DFT results

- ZrTiTe4 [P2/m, #10], Ni replacing Ti, 1/4 substitution: r2SCAN+rVV10 average DOS within approximately ±0.4 eV of the Fermi level 0.452 states/eV per atom
- Sn2Ge7C3 [Cm]: BEEF-vdW average DOS within approximately ±0.4 eV of the Fermi level 0.068 states/eV per atom
- FeCoAs [P-62m]: HISS average DOS within approximately ±0.4 eV of the Fermi level 0.181 states/eV per atom, spin polarisation in the vicinity of the Fermi level 9.95 %, largest on-site spin moment 3.247 μ_B
- Zr2TaMoC4 [P1, #1], Ti replacing Ta, 1/4 substitution: MS0 (remark: doubtful: the cells may differ in a second way, such as a distortion that only some of them made, so their differences needn't come from the stated change) average DOS within approximately ±0.4 eV of the Fermi level 0.318 states/eV per atom
- Ca3Pt4Si2 [C2/m, #12], neutral Pt-site vacancy (3-fold site), 27-atom simulation cell: r2SCAN+SOC average DOS within approximately ±0.4 eV of the Fermi level 0.453 states/eV per atom
- A15 niobium-germanium, Rh replacing Ge, 25% Rh doping: r²SCAN average DOS within approximately ±0.4 eV of the Fermi level 0.918 states/eV per atom
- orthorhombic MnNiGe, neutral Mn-site vacancy, 24-atom simulation cell: HSE06 average DOS within approximately ±0.4 eV of the Fermi level 0.369 states/eV per atom, spin polarisation in the vicinity of the Fermi level -14.37 %, net μ_spin per cell 25.84 μ_B, largest on-site spin moment 4.078 μ_B
- Sc4Sb2AsTe [P2/m], W substituting for Sc (next to 2 As, 3 Sb and 1 Te), 1 in 16: r²SCAN average DOS within approximately ±0.4 eV of the Fermi level 0.338 states/eV per atom
- Ti3Ag3S8 [R-3m, #166]: rev-vdW-DF2 average DOS within approximately ±0.4 eV of the Fermi level 0.367 states/eV per atom
- Ge6Si5C [Pm], neutral Si vacancy (site 1 of 5), 72-atom cell: HISS (remark: doubtful: a label or description may not fit the structure that was computed) average DOS within approximately ±0.4 eV of the Fermi level 0.071 states/eV per atom
- Ti2W2AlC3 [P63mc, #186], B replacing C (site 1 of 3), 16.7% B doping: OFR2 average DOS within approximately ±0.4 eV of the Fermi level 0.260 states/eV per atom
- Sr3Nb4O12 [Im-3]: vdW-DF2 average DOS within approximately ±0.4 eV of the Fermi level 0.206 states/eV per atom